Compound; System; Theory; Remark; Result
Ti(HCl)(NH₂)Cl(ads) on TiN(100) with N/Ti termination; -; r²SCAN+rVV10//rev-vdW-DF2; the same calculation in rev-vdW-DF2 missed its lab check; formation energy (against Ti(s), HCl(g), NH3(g) and H2(g)) -3.54 eV
Mo(NH₂)F₃* on the Mo/N-terminated β-Mo₂N(001) surface; -; RPBE//rev-vdW-DF2; the same calculation in rev-vdW-DF2 missed its lab check; formation energy (against Mo(s), HF(g), NH3(g) and H2(g)) -3.49 eV
CH₃CHCH₂N(CH₃)CH₃(ads) on NiSi(111) with Ni/Si termination; -; optB88-vdW//rev-vdW-DF2; the same calculation in rev-vdW-DF2 missed its lab check; formation energy (against CH4(g), NH3(g) and H2(g)) 2.40 eV
F occupying the oxygen site in a-Ga₂O₃; relative to half a molecule each of F₂ and O₂, electron chemical potential at the CBM, O site originally bonded to Ga at 1.83, 1.91 and 1.92 Å; HISS; "a learned potential made the glass; not checked against measurements; one site in one model"; formation energy (charge +1) 1.29 eV
Ti vacancy (V_Ti) in amorphous Ti₃₈B₂₅N₃₇; unweighted average over sites; r2SCAN meta-GGA; "not checked against measurements; a learned potential made the glass; sites were chosen for an easy hop of the host's atom"; formation energy (against bulk Ti) 3.17 eV
CH3C(C)CHC(CH2)CH3 adsorbed on Ru(0001); -; rev-vdW-DF2; this method missed its lab check; formation energy (against CH4(g) and H2(g)) 4.32 eV
Co(CH2CHCH2) adsorbed on Co/Si-terminated CoSi(100) precovered with 8.5 SiCl per nm²; 1.17 nm² cell; r²SCAN+rVV10//rev-vdW-DF2; "the same calculation in rev-vdW-DF2 missed its lab check on clean surfaces; the search may have missed a lower arrangement of the layer; the slab's lower magnetic state isn't used"; "formation energy (against Co(s), CH4(g) and H2(g)) 3.94 eV; change in adsorption energy from the clean surface (positive if weaker) 1.15 eV"
CCC(ads) on Mo(110); -; optB88-vdW//rev-vdW-DF2; the same calculation in rev-vdW-DF2 missed its lab check; formation energy (against CH4(g) and H2(g)) 3.34 eV
nitrogen substituting for oxygen in amorphous indium zinc oxide with In:Zn = 1:1; where the host O had bonds of 1.95 Å to Zn and 2.05 and 2.11 Å to In, Fermi level at the bottom of the conduction band, with respect to 1/2 N₂ and 1/2 O₂; HISS; "a learned potential made the glass; not checked against measurements, and a related check on crystals missed; a single hole may be bound too weakly; one site in one model"; formation energy (charge 0) 4.63 eV
F on O's site in amorphous InGaZnO4 of low density (5.53 g/cm³); mean over sites, Fermi level at the conduction band minimum, against ½F2 and ½O2; DD-PBE0; "a learned potential made the glass; not checked against measurements; some of its traps are shallow in r2SCAN, and may ionise in a larger cell"; formation energy (charge -1) -0.28 eV
interstitial O in amorphous In-Ga-Zn oxide (In:Ga:Zn = 2:1:3); at a site where it rests at charge 0 as a peroxide ion, with O bonded to Zn at 1.95 Å, Zn at 1.97 Å, Zn at 2.43 Å, and O bonded to Zn at 1.95 Å, In at 2.22 Å, Fermi level at the conduction band minimum, against ½O2; HSE06 hybrid DFT; "a learned potential made the glass; not checked against measurements, and a related check on crystals missed; a single hole may be bound too weakly; one site in one model; a lower form of another sort isn't counted"; formation energy (charge -1) 0.88 eV
nitrogen substituting for oxygen in amorphous gallium zinc oxide with Ga:Zn = 2:1; O site, pre-defect bonds 1.85/1.92 Å to Ga and 2.20/2.24 Å to Zn, EF = EC, vs. ½N₂ and ½O₂; HSE06 hybrid DFT; "a learned potential made the glass; not checked against measurements, and a related check on crystals missed; one site in one model; may include the glass's own relaxation"; "formation energy (charge +1) 6.39 eV; formation energy (charge -1) 3.44 eV"
Mo(PF₃)₃ adsorbed on the Si-terminated Mo₃Si(110) surface; -; RPBE//rev-vdW-DF2; the same calculation in rev-vdW-DF2 missed its lab check; formation energy (against Mo(s), HF(g), PH3(g) and H2(g)) -4.51 eV
O-site F dopant in amorphous InGaZnO (In/Ga/Zn = 1/1/4); O site, pre-defect bonds 1.84/1.88 Å to Ga and 2.02/2.25 Å to Zn, EF = EC, vs. ½F₂ and ½O₂; HSE06 hybrid DFT; "a learned potential made the glass; not checked against measurements; one site in one model; includes a lasting rearrangement of the glass"; "formation energy (charge +1) -0.90 eV; formation energy (charge -1) 0.87 eV"
CH on Rh(111) with 6.0 preadsorbed CO per nm²; 1.01 nm² surface supercell; rev-vdW-DF2; this method missed its lab check on clean surfaces; "formation energy (against CH4(g) and H2(g)) 0.66 eV; change in adsorption energy from the clean surface (positive if weaker) 0.07 eV"
N₂ molecule at an interstitial site in amorphous InGaZnO with an In:Ga:Zn ratio of 2:2:1; relative to N₂ gas with EF at the conduction band minimum, for a void-adjacent site whose q = 0 configuration is N₂ bound end-on to In at 2.61 Å, distal N not metal-bound; HSE06 hybrid DFT; "a learned potential made the glass; not checked against measurements; without dispersion; one site in one model"; formation energy (charge 0) 1.84 eV
atomic Si adsorbed on Si-terminated tetragonal MoSi2(112) precovered with 16.9 Si per nm²; 1.24 nm² cell; r²SCAN+rVV10//rev-vdW-DF2; "the same calculation in rev-vdW-DF2 missed its lab check on clean surfaces; the surface itself rearranges; the layer rearranges into a lower form than its reference"; "formation energy (against SiH4(g) and H2(g)) 0.01 eV; change in adsorption energy from the clean surface (positive if weaker) 0.08 eV"
CH₂CHCH₂ adsorbed on the Si-terminated NiSi₂(111) surface; -; r²SCAN+rVV10//rev-vdW-DF2; the same calculation in rev-vdW-DF2 missed its lab check; formation energy (against CH4(g) and H2(g)) 2.42 eV
Al(CH3)2 adsorbed on Al/Ni-terminated NiAl(110); -; RPBE//rev-vdW-DF2; the same calculation in rev-vdW-DF2 missed its lab check; formation energy (against Al(s), CH4(g) and H2(g)) 0.82 eV
O-site F dopant in amorphous InGaZnO (In/Ga/Zn = 5/1/3); oxygen position formerly bound to gallium (1.88 Å) and indium (2.16, 2.18, 2.23 Å), electron chemical potential at the CBM, atomic references ½F₂ and ½O₂; DD-PBE0; "a learned potential made the glass; not checked against measurements; one site in one model; includes a lasting rearrangement of the glass"; formation energy (charge -1) 0.26 eV
CH3CH(O)CH2N(CH2)CH2 adsorbed on Ni-terminated δ-Ni2Si(100) (axes b < a < c); -; RPBE//rev-vdW-DF2; the same calculation in rev-vdW-DF2 missed its lab check; formation energy (against CH4(g), NH3(g), H2O(g) and H2(g)) 6.29 eV
SiI₂OC(CH₃)(CHC(CH₃)(O)) on an IrSi(011) surface with an outermost Si layer (Miller indices for b < a < c); -; RPBE//rev-vdW-DF2; the same calculation in rev-vdW-DF2 missed its lab check; formation energy (against CH4(g), H2O(g), SiH4(g), HI(g) and H2(g)) 3.55 eV
interstitial H near the Al₂O₃/Al₀.₂₅Ga₀.₇₅N(0001) interface; 1.2 Å into the amorphous Al2O3 from interface 1, the Ga face, (0001), of Al0.25Ga0.75N against Al2O3, bonded to 1 O at charge +1, bonded to 1 Al at charge -1, Fermi level at the VBM of Al0.25Ga0.75N, against H2 molecules; HSE06 hybrid DFT; "one site in one model; the H stays a proton, with its electrons on the stack's own atoms; not checked against measurements"; formation energy (charge 0) 1.55 eV
F interstitial in amorphous In-Ga-Zn-O (In:Ga:Zn = 1:3:2); site where it relaxes to a fluoride ion in the -1 charge state, F coordinated to Zn (1.96 Å) and Ga (1.98 Å), Fermi level at the CBM, relative to ½F₂; r2SCAN meta-GGA; "a learned potential made the glass; not checked against measurements; one site in one model"; formation energy (charge -1) -3.41 eV
Al(N(CH3)2)3Cl adsorbed on Al-terminated θ-CuAl2(001); -; RPBE//rev-vdW-DF2; the same calculation in rev-vdW-DF2 missed its lab check; formation energy (against Al(s), CH4(g), NH3(g), HCl(g) and H2(g)) 4.10 eV
Hf(NH)Cl₄(ads) on HfN(100) with Hf/N termination; -; RPBE//rev-vdW-DF2; "the same calculation in rev-vdW-DF2 missed its lab check; the program warned about an electronic state"; formation energy (against Hf(s), HCl(g), NH3(g) and H2(g)) -9.20 eV
molecule of O₂ occupying an interstice in an amorphous oxide of In and Zn in the atomic ratio 2:1; at the edge of a void, where it stays an S = 1 O₂ molecule at net charge 0, neither O attached to a metal, electron chemical potential at the CBM, O₂ gas reservoir; HISS; "a learned potential made the glass; not checked against measurements, and a related check on crystals missed; without dispersion; one site in one model"; "formation energy (charge 0) 0.97 eV; formation energy (charge -1) -0.16 eV; formation energy (charge -2) -1.09 eV"
SiClCH₃ adsorbed on the silicon-terminated (021) face of the C49 polymorph of TiSi₂ (a axis shortest, b axis longest); -; optB88-vdW//rev-vdW-DF2; the same calculation in rev-vdW-DF2 missed its lab check; formation energy (against CH4(g), SiH4(g), HCl(g) and H2(g)) -1.33 eV
O interstitial near the amorphous HfO₂/amorphous InGaZnO₄ interface; 0.5 Å into the amorphous HfO2 from interface 1, bonded to 1 Hf + 1 O + 1 Zn at charge 0, bonded to 1 Hf + 1 In + 1 Zn at charge -2, Fermi level at the VBM of amorphous InGaZnO4, against O2 molecules; r2SCAN meta-GGA; "one site in one model; not checked against measurements"; formation energy (charge 0) 0.35 eV
a Ga vacancy near the interface of Al2O3 on GaN(0001); 4.2 Å into the GaN from interface 2, the N face, (000-1), of GaN against Al2O3, at a site bonded to 4 N, Fermi level at the VBM of GaN, against α-Ga; HISS; "one site in one model; the defect moves or rebonds away from this site; not converged with the cell's size; an unsure charge correction; a hybrid's energy for a metal is a doubtful reference; not checked against measurements"; formation energy (charge +4) 3.66 eV
fluorine substituting for oxygen in amorphous indium zinc oxide with In:Zn = 1:2; O site, pre-defect bonds 1.96/2.03 Å to Zn and 2.06/2.46 Å to In, EF = EC, vs. ½F₂ and ½O₂; HSE06 hybrid DFT; "a learned potential made the glass; not checked against measurements; one site in one model"; "formation energy (charge +1) -1.53 eV; formation energy (charge -1) -0.03 eV"
carbon substituted for silicon near the interface of SiO₂ with the (11̄00) face of 4H-SiC; 1.1 Å into the 4H-SiC from interface 1, at a site bonded to 3 C + 1 O, Fermi level at the VBM of 4H-SiC, against graphite and Si; r2SCAN meta-GGA; "one site in one model; not checked against measurements"; "formation energy (charge +1) 5.22 eV; formation energy (charge 0) 4.83 eV; formation energy (charge -1) 7.83 eV; formation energy (charge -2) 10.81 eV"